Calculated properties

With RPBE on rescaled rev-vdW-DF2 geometries, we obtain for inward diffusion of B at the ferromagnetic Ni(111) surface (2.1 B atoms/nm², from its most stable site up to 2.15 Å deep to that 2.15 to 4.3 Å deep) (remark: not checked against measurements) an overall energy barrier without zero-point correction of 1.69 eV.

With DFT-r2SCAN, we obtain for a P-on-Ga antisite (P_Ga) in 3C-GaP (net spin 1 μB at charge +1 and 0 μB at charge 0) (remark: this method missed its lab check) a (+/0) defect level above the top of the valence band of 1.01 eV and a donor ionization energy (+/0) of 0.83 eV.

With r²SCAN+rVV10, we obtain for the band of the bend of OH bonded to Hf and two Zr (the higher in wavenumber of 2 such; one mode per cell) at the reacting site after the step O-HfCl3* + H2O → O-HfCl2(OH)* + HCl (earlier: HfCl4 binds at O-H and loses Cl as HCl) on hydroxylated (-111) surface of monoclinic ZrO2 with 4.5 bridging OH groups per nm² (1.3 nm² cell) (remark: such values missed their lab check in r2SCAN+rVV10; the product may have lower forms) a ν̃_harm of 874 cm^-1 and a harmonic wavenumber ν̃ of the deuterated analogue (D instead of H) of 650 cm^-1.

Calculations on tetragonal (P42/nmc) HfO2 doped with Sr on 3.12% of the cation sites, with compensating vacancies on 1.56% and uncompensated vacancies on 1.56% of the O sites (stress-free, one quasi-random Hf31SrO62 cell) with DFT-HSE06 (remark: not checked against measurements; the tetragonal cell is distorted, and is tetragonal only on average) yield a shortest pseudocubic lattice parameter of 5.091 Å, a median of the three pseudocubic lattice parameters of 5.093 Å and a largest of the three pseudocubic cell lengths of 5.161 Å.

With binary-encounter-Bethe (BEB) theory on G0W0 levels//ωB97X-D3(BJ), we obtain for gaseous SiF (name: fluorosilylidyne radical) (remark: not checked against measurements) a Maxwell-averaged electron ionisation rate coefficient ⟨σv⟩ at Te = 2 eV of 4.5e-16 m³/s, a Maxwell-averaged electron ionisation rate coefficient ⟨σv⟩ at Te = 3 eV of 2.3e-15 m³/s, a Maxwell-averaged electron ionisation rate coefficient ⟨σv⟩ at Te = 5 eV of 1e-14 m³/s and a Maxwell-averaged electron ionisation rate coefficient ⟨σv⟩ at Te = 10 eV of 4e-14 m³/s.

Calculations on the Mg–Mg complex (Mg_B–Mg_B) in h-BN (at the measured lattice, charge -2, atom: N with 2 B at 1.41 to 1.54 Å and 2 Mg at 1.95 to 2.00 Å, part of the defect) with DFT-r2SCAN yield a net Bader charge on N in the ground state of -2.23 e and a change in N Bader charge relative to the perfect crystal of -0.01 e.

With DFT-r2SCAN, we obtain for a Zn atom (neighbours O at 1.98, 1.99, 2.01 and 2.01 Å; nearest metal Ga at 3.29 Å; 2.78 Å from the defect) at interstitial H (charge +1; as a hydroxyl; nearest metals Ga at 2.5 Å, In at 2.7 Å, Zn at 2.8 Å, Ga at 3.1 Å and In at 3.1 Å) in amorphous mixed oxide of indium, gallium and zinc in the atomic proportions 3:2:1 (remark: such values missed their lab check; a learned potential made the glass; includes a lasting rearrangement of the glass) a ⁶⁷Zn NMR quadrupolar coupling parameter C_Q of -11.5 MHz and an electric field gradient asymmetry parameter of 0.60.

Calculations on sodium and indium co-doped zinc blende ZnO, 8.33 at.% Na and 8.33 at.% In on the cation sublattice (stress-free, one quasi-random Zn40Na4In4O48 cell) with r²SCAN+rVV10 yield a mean Bader charge on Zn atoms of 1.28 e, a mean Bader charge on In atoms of 1.81 e, a mean Bader charge on Na atoms of 0.85 e and a mean Bader charge on O atoms of -1.28 e.

Calculations on the band of the antisymmetric deformation of CH3 bonded to N (2 modes per cell) at the reacting site after the step NMe2* → NMe* + CH3* (earlier: NMe2 is adsorbed alone) on uncovered (110) face of molybdenum (1.1 nm² cell) with DFT-PBEsol (remark: such values missed their lab check in r2SCAN+rVV10; the product may have lower forms) yield a mean harmonic wavenumber weighted by IR intensity of 1397 cm^-1.

With r²SCAN on HSE06 geometries, we obtain for a substitutional Li atom (Li_C) in diamond (C) (charge +1, spin 1, about C3v symmetry, nucleus: C with 3 C at 1.47 to 1.52 Å and 1 Li at 1.73 Å, with the most spin, mean of 3 alike) (remark: may be spin-contaminated; in a test radical the isotropic part was over 25% off the all-electron value) an isotropic ¹³C hyperfine coupling constant of 58.7 MHz and an anisotropic ¹³C HFC A_aniso (A∥ = A_iso + 2A_aniso) of 31.6 MHz.

Calculations on F-43m GaSb containing 5.5×10²⁰ cm⁻³ of C_Ga defects (3.12% of Ga sites) (periodic array of neutral dopants, at the undoped r2SCAN+rVV10 lattice, no spin-orbit coupling) with LAK on r²SCAN geometries (remark: not checked against measurements) yield a calculated mean height above the valence band edge of the majority-spin impurity band in the forbidden gap of 0.49 eV, a calculated offset from the valence band maximum to the bottom of the majority-spin in-gap dopant band of 0.00 eV, a calculated upper limit of the majority-spin band of impurity gap states above the valence-band maximum (VBM) of 0.65 eV, an electron filling of the in-gap majority-spin dopant band of 59 %, a C contribution to the majority-spin impurity band in the band gap of 13 % and a percentage of the dopant-induced majority-spin band in the gap residing on the atoms next to carbon of 38 %.

With ωB97X-D3(BJ), we obtain for an intermediate of the gas-phase ligand exchange Mo(CH2CHCH2)Cp(CO)2 + Al(CH3)3 → Mo(CH3)Cp(CO)2 + Al(CH2CHCH2)(CH3)2 (singlet, with both the old and the new bonds) an entropy change from the isolated reactants at 298 K and 1 bar of -195.5 J/(mol K), a Mo–Al bond length (additional bond between the reactants) of 2.68 Å, a MBO(Mo–Al) for the additional bond between reactants 1 and 2 of 0.29 and a net Hirshfeld charge on the first reactant moiety of 0.18 e.

Calculations on Zn0.67Mg0.33O in the NaCl (B1) structure with 4.17% tin on the metal sites and compensating metal vacancies on 4.17% of them (stress-free, one quasi-random Zn28Mg16Sn2O48 cell) with DFT-PBEsol (remark: not checked against measurements) yield a cell parameter a of 4.263 Å.

Calculations on a Zn atom (bonded to 4 O at 1.96 to 2.06 Å) (the higher in coupling of 2 such) in indium zinc oxide (amorphous, 1 In per 5 Zn) (defect-free, quenched sample 4) with r²SCAN with semicore states (remark: such values missed their lab check; a learned potential made the glass) yield a ⁶⁷Zn NMR quadrupolar coupling parameter C_Q of 49.2 MHz.

Calculations on the 24 In atoms in amorphous mixed oxide of indium, gallium and zinc in the atomic proportions 2:1:3 (defect-free, quenched sample 5) with DFT-r2SCAN (remark: not checked against measurements; a learned potential made the glass) yield an average initial-state In 1s binding energy shift of the 10 atoms coordinated by 5 O, relative to the average over all In atoms of 0.00 eV and an average initial-state In 1s binding energy shift of the 12 atoms coordinated by 6 O, relative to the average over all In atoms of -0.09 eV.

Calculations on P on Ge's site next to Y on Ge's site in alpha-quartz GeO2 [P3121] (charge 0, C1 symmetry, local vibrational mode: the 2nd highest of 9, mainly a stretch of O-P) with PBEsol at r²SCAN's lattice (remark: its lab check passed, but had no case like this) yield a ν_harm of 1046 cm^-1.

With r²SCAN+rVV10, we obtain for one Na atom on free-standing pristine monolayer 1H-WSe2, at 2% biaxial tension (where it lands) (remark: this method missed its lab check) a vertical distance from the sheet midplane of 3.70 Å.

With DFT-PBEsol, we obtain for cation-codoped polar orthorhombic HfO2 containing Al (6.25% of cation sites) and Nb (6.25% of cation sites) ((001) film at 0% biaxial strain, one quasi-random Hf28Al2Nb2O64 cell, uniform polarization reversal with the polar and spacer layers swapping roles) (remark: the same calculation in r2SCAN+rVV10 missed its lab check; real films switch at far lower fields) a theoretical intrinsic coercivity from the steepest slope of the polarization-reversal path, forward of 23.7 MV/cm and an ideal coercive field from the steepest point of the switching energy profile, backward of 21.9 MV/cm.

Calculations on an O atom (bonded to 2 Ga and 1 Zn; 3.39 Å from the defect) at an O vacancy (charge 0; the missing O was bonded to 1 In, 2 Ga and 1 Zn; nearest metals Ga at 1.5 Å, Zn at 1.7 Å, Ga at 2.3 Å, In at 2.3 Å and Ga at 3.5 Å) in amorphous In-Ga-Zn oxide (In:Ga:Zn = 1:4:1) with DFT-r2SCAN (remark: not checked against measurements; a learned potential made the glass; with the core hole its sign may differ) yield an O 1s binding energy shift without final-state effects, relative to the O average in the defect-free film of -0.38 eV and an O 1s binding energy shift in the initial-state approximation, relative to the same atom without the defect of -0.13 eV.

Calculations on the Hf–Sc complex (Hf_Al–Sc_Al) in w-AlN (in its lowest form at each charge) with DFT-r2SCAN (remark: not checked against measurements) yield a lowest eigenvalue of the elastic dipole tensor in charge state -1, with the Fermi level at the VBM (positive for lattice expansion) of 7.1 eV, an intermediate principal value of the force dipole tensor (elastic dipole, positive for dilation of the crystal) in the -1 charge state, EF at the valence band top of 31.2 eV and a most positive principal value of the elastic dipole tensor for charge state -1, Fermi level pinned at the VBM (positive for an expansive defect) of 31.5 eV.

Calculations on As-on-Ga substitution close to the HfO2/GaAs(110) heterointerface (1.1 Å into the GaAs from interface 2, the lower (110) face of GaAs against HfO2, at a site bonded to 3 As + 1 O) with HISS (remark: one site in one model; shallow levels aren't counted; includes a wider rearrangement of the stack; the defect moves or rebonds away from this site) yield a q(EF = E_VBM), GaAs of 2 e and a stable charge state for the Fermi level at the GaAs conduction band minimum of -2 e.

Calculations on the ligand transfer F* + AlCl2(CH3) → Cl* + AlFCl(CH3), which hands Cl to a top Sn atom (originally bonded to 5 O and 1 F) on fluorinated rutile SnO2(110), with 9.3 F per nm² (1.29 nm² cell) with r²SCAN+rVV10 (remark: this method missed its lab check on barriers; a lower path may exist; sensitive to the slab's thickness) yield an E(TS) − E(adsorbed state) of 0.21 eV, a saddle-point energy relative to the separated reactants of -1.18 eV and a reverse barrier from the adsorbed products of 0.59 eV.

With LAK on r²SCAN geometries, we obtain for an O atom (bonded to 2 Ga and 1 Zn at 1.86 to 2.02 Å) in gallium zinc oxide (amorphous, 1 Ga per 1 Zn) (defect-free, quenched sample 8) (remark: such values missed their lab check; a learned potential made the glass) an electric quadrupole coupling constant C_Q of the O-17 nucleus of 4.35 MHz.

Calculations on S-on-O substitution near the interface between an amorphous Al2O3 overlayer and a MoS2 monolayer (3.6 Å into the amorphous Al2O3 from interface 1, at a site bonded to 3 Al, Fermi level at the VBM of monolayer MoS2, against orthorhombic S8 and O2 molecules) with r²SCAN+rVV10 (remark: one site in one model; not converged with the cell's size; not checked against measurements) yield an E_f (q = +1) of 3.89 eV.

With DFT-r2SCAN, we obtain for a Ga atom (bonded to 4 O; 3.75 Å from the defect) at interstitial H (charge -1; as H on metal; nearest metals Ga at 1.6 Å, Ga at 2.3 Å, Ga at 2.4 Å, Ga at 2.8 Å and Ga at 3.0 Å) in indium gallium oxide (amorphous, 1 In per 5 Ga) (remark: such values missed their lab check; a learned potential made the glass; usually not the lowest form at this charge) a ⁷¹Ga quadrupolar coupling constant C_Q of -21.0 MHz and an electric field gradient asymmetry parameter of 0.34.

Calculations on the etch step (*Si)(*SiH)2Si• + CH3F(g) → (*Si)(*SiH)2SiF + CH3(g) (the dangling bond taking F from CH3F) on H-covered Si(110) with one adatom bound to each topmost Si (1.25 nm² cell) with r²SCAN+rVV10 yield a zero-point energy term ΔZPE in the reaction barrier from the adsorbed state of -0.09 eV, a ΔZPE (separated reactants → TS) of -0.07 eV, a vibrational zero-point correction to ΔE_ads of the unreacted molecule of 0.02 eV and a zero-point correction ΔE_ZPE to the energy of reaction from isolated reactants to isolated products of -0.18 eV.

Calculations on Au at the Zr position (Au_Zr) in ZrSiO4 [I41/amd, tetragonal] (with the pure elements as reservoirs) with rev-vdW-DF2 with HSE06 band edges (remark: not checked against measurements) yield a formation energy (EF = Eg/2) of 12.80 eV and an equilibrium charge state for a mid-gap Fermi level of -2 e.

Calculations on C diffusion along the coherent interface of Rh(111) with Ru(0001) (matched at 1:1 surface cells, rotated by 0°, Ru strained by -0.6% and -0.6%) with DFT-r2SCAN (remark: this method missed its lab check; an idealized interface) yield a solute segregation energy from the preferred site in bulk rhodium (negative for binding) of -0.07 eV.

Calculations on a free-standing (101) slab of tetragonal (P42/nmc) ZrO2 with 6 cation layers (indexed on a 3.6 × 3.6 × 5.2 Å cell, with 2 H2O taken up on each face, doped with 1 Ge for Zr per 45 Å² cell, dopants in the outermost cation layer) with r²SCAN on r²SCAN+rVV10 geometries (remark: the same calculation in r2SCAN+rVV10 missed its lab check) yield an energy change on moving Ge from the film's middle to the site, negative if favorable of -0.466 eV per Ge.

With r²SCAN+rVV10//rev-vdW-DF2, we obtain for the reaction Ni(CH3CH(CH3)NC(CH3)NC(CH3)CH3)(iPr-amd)* → Ni(iPr-amd)* + CH3CH(CH3)NC(CH3)NC(CH3)CH3* on Al-terminated NiAl(100) (iPr-amd: N,N'-diisopropylacetamidinate) (remark: this method puts whole depositions too far uphill) a reaction energy at infinite separation of the adsorbed species of -1.38 eV.

With BEEF-vdW on rev-vdW-DF2 geometries, we obtain for an ordered monolayer of the amine C8H19N (R-NH2 → RNH2*, R = octyl) on clean Re(0001) single-crystal surface (3.81 molecules per nm², 1 per cell) (remark: not checked against measurements) a per-molecule reaction energy ΔEr (from the uncoated surface and gaseous reactant, ΔEr < 0 favorable) of -1.16 eV and a Φ_bare of 5.24 eV.

Calculations on barium-doped Hf0.5Zr0.5O2, antipolar orthorhombic phase (Pbca), 3.12% of cation sites doped, 1.56% of oxygen sites vacant as compensation (clamped to the polar phase's (001) plane at -1% biaxial strain, in its own lowest orientation, one quasi-random Zr16Hf15BaO63 cell) with DFT-PBEsol (remark: not checked against measurements) yield an energy relative to the polar orthorhombic Pca2_1 film of -18.9 meV per formula unit.